Simulation summary

transition state in the aqueous cleavage of the Nb-N bond of NbO(OH)2-NHNbO(OH)2 (a cluster model of the oxidised surface of a nitride of Nb) by acid hydrolysis with H3O⁺, 3 further explicit waters, etchant at 1 mol/L, hydrolysis; at this point: Nb-N breaks by B3LYP-D4/C-PCM => d(Nb–N) for the bond to the leaving group 3.192 angstrom, modulus of the imaginary frequency ωi 42 1/cm